[HSE06 on r²SCAN geometries] amorphous InGaZnO_x (In/Ga/Zn molar ratio 1/4/1), In atom (neighbours O at 2.05, 2.11, 2.12, 2.15 and 2.28 Å; nearest metal Ga at 3.01 Å; 2.59 Å from the defect) at an O vacancy (charge +1; the missing O was bonded to 3 In and 1 Ga; nearest metals Ga at 1.9 Å, In at 2.3 Å, In at 2.6 Å, In at 2.6 Å and Ga at 3.2 Å) (remark: not checked against measurements; a learned potential made the glass; this method's Ga and In couplings were 30 to 70% too small in two measured radicals; the isotropic part lacks core polarization; this form is never the stable one in HSE06): isotropic hyperfine interaction with the indium-115 nucleus = 150 MHz, smallest-magnitude principal value of the ¹¹⁵In hyperfine tensor = 144 MHz, middle eigenvalue of the In-115 hyperfine matrix (ordered by magnitude) = 147 MHz, principal hyperfine parameter Aii of ¹¹⁵In (largest in magnitude) = 158 MHz
[r²SCAN+rVV10//rev-vdW-DF2] the reaction CCHCHO* → CHCHC* + O* on Ir(111) (remark: the same calculation in rev-vdW-DF2 missed its lab check): reaction barrier measured from the adsorbed reactant = 1.61 eV
[ωB97M-V//r²SCAN+rVV10] β-ZrF4(100) with one additional formula unit of ZrF4, ligand transfer F* + TiCl4 → Cl* + TiFCl3, which hands Cl to the added Zr atom (originally bonded to 6 F), 1.54 nm² cell (remark: r2SCAN+rVV10 missed its lab check on barriers; a higher saddle may lie on the way; a lower path may exist; the saddle may be that of another motion): activation energy from the adsorbed state = 0.21 eV, transition-state energy vs. reactants at infinite separation = -0.94 eV, reverse barrier from an intermediate = 0.09 eV, largest cumulative energy rise from any state to a later one on the reaction and desorption pathway = 1.21 eV
[B3LYP-D4/C-PCM] the aqueous cleavage of the Si-N bond of Si(OH)3-N(SiH3)2 (a cluster model of silicon nitride) by water (helped by H2SO4), 3 further explicit waters, etchant at 1 mol/L, its parts already together, associative path (remark: this method missed its lab check; ωB97M-V's Si-N barriers are far below those from measured etch rates): increase in Gibbs energy at 25 °C across the pair of points setting the barrier in ωB97M-V = 49.5 kJ/mol
[LC-ωPBE-D3(BJ)/SMD//B3LYP-D4] aqueous oxidation of the Si-H bond of Si(OSiH3)3-H (a cluster model of silicon's native oxide) by H2O2 with HCl, 3 further explicit waters, etchant at 1 mol/L, its parts already together, an alternative to the lowest path found, one-step oxidation (remark: this method missed its lab check): effective activation Gibbs energy at 25 °C (maximum rise above the lowest preceding minimum, reactants included) = 156.2 kJ/mol
[ωB97M-V/SMD//B3LYP-D4] the first transition state in the aqueous cleavage of the Si-O bond of Si(OH)3-OH by HF with HCl, 3 further explicit waters, etchant at 1 mol/L, its parts already together, associative path; at this point: Si-F forms and H transfer: Wiberg bond order between the central Si and the leaving O = 0.66, q_IAO(central Si) = 1.91 e, leaving-oxygen IAO charge = -0.86 e, bond order (Wiberg) of the nascent Si–F bond = 0.25
[B3LYP-D4/C-PCM] intermediate in the aqueous oxidation of the Si-H bond of Si(OSiH3)3-H (a cluster model of silicon's native oxide) by H2O2 with HF, 3 further explicit waters, etchant at 1 mol/L, its parts already together, multistep oxidation; at this point: adduct: Si-H bond distance (bond to the leaving group) = 1.481 Å
[DFT-HSE06] Si3N4 layer on the (1-100) surface of GaN, N atom (bonded to 1 H at 1.02 Å and 3 Ga at 1.90 to 1.94 Å; 1.0 Å into the GaN from the interface) in a stack (remark: one small model of the interface): IAO atomic charge of nitrogen in the electronic ground state = -0.83 e